In2Al2P3As (P3m1), (11-20) surface, 10.1 Å film by r²SCAN => CBM depth below vacuum 3.7 eV
NaCuZrTe3(0 0 1) surface (Pnma, orthorhombic), 16.3-Å-thick slab by HISS => CBM depth below vacuum 4.2 eV
Y3ScC2Se2(11-20) surface (P3m1, trigonal), 9.1-Å-thick slab by HSE => CBM depth below vacuum 3.3 eV
KScSeTe(11-20) surface (R3m, rhombohedral), 6.1-Å-thick slab by AM05 => CBM depth below vacuum 3.0 eV
LaYCu2O4 (P-3m1), (11-20) surface, 3.7 Å film by r²SCAN => CBM depth below vacuum 1.7 eV
CuPt-ordered GaP0.5As0.5(11-20) surface, 5.9-Å-thick slab by r²SCAN => CBM depth below vacuum 4.9 eV
RbVO3(0 1 0) surface (Pbcm, orthorhombic), 17.0-Å-thick slab by HSE => CBM depth below vacuum 2.9 eV
CsNa2Bi (P-3m1), (0001) surface, 11.4 Å film by DFT-LDA => CBM depth below vacuum 1.8 eV
ordered Hf0.5Zr0.5S2, neutral Hf vacancy (VHf) in a sheet, supercell of 24 atoms by HSE => CBM depth below vacuum 4.9 eV
Ca2AuBi(1 1 0) surface (Fm-3m, cubic), 10.6-Å-thick slab by HSE => CBM depth below vacuum 2.9 eV
CsGaBiH(11-20) surface (P3m1, trigonal), 6.8-Å-thick slab by HISS => CBM depth below vacuum 2.3 eV
Cs2PdH2(0 0 1) surface (Pnnm, orthorhombic), 16.3-Å-thick slab by r²SCAN => CBM depth below vacuum 0.9 eV
Sr3In2P4(0 0 1) surface (Pnnm, orthorhombic), 8.6-Å-thick slab by r²SCAN => CBM depth below vacuum 3.0 eV
Zn2OSe(1 1 0) surface (I-42d, tetragonal), 7.2-Å-thick slab by GGA-PBEsol => CBM depth below vacuum 4.4 eV
monoclinic Lu2O3(1 0 0) surface (C2/m, monoclinic), 4.5-Å-thick slab by GGA-PBEsol => CBM depth below vacuum 2.3 eV [expt.: Lu2O3 (Ia-3): electron affinity 2 eV]
Mg2Cd2S3Se (Cm), (010) surface, 4.1 Å film by TASK => CBM depth below vacuum 2.2 eV
MgCdZn2O4(1 0 0) surface (I-4m2, tetragonal), 6.6-Å-thick slab by HSEsol => CBM depth below vacuum 3.4 eV
SrHF(1 0 1) surface (P4/nmm, tetragonal), 13.3-Å-thick slab by MS0 => CBM depth below vacuum 1.2 eV
InGa3N2Sb2(11-20) surface (R3m, rhombohedral), 3.8-Å-thick slab by HSE => CBM depth below vacuum 3.4 eV
Ga4P3Sb (I-42m), (100) surface, 14.0 Å film by HSE => CBM depth below vacuum 4.4 eV
Cs2HgClBr3 (Immm), (100) surface, 5.4 Å film by GGA-PBEsol => CBM depth below vacuum 3.8 eV
CaY2Se4 (Imma), (110) surface, 5.8 Å film by HSEsol+SOC => CBM depth below vacuum 3.0 eV
K3NiO2(1 0 0) surface (P4_2/mnm, tetragonal), 9.0-Å-thick slab by HSE => CBM depth below vacuum 1.6 eV
delta-Mn2GeO4(0 1 0) surface, 9.3-Å-thick slab by HSE (remark: not the ground state) => CBM depth below vacuum 3.2 eV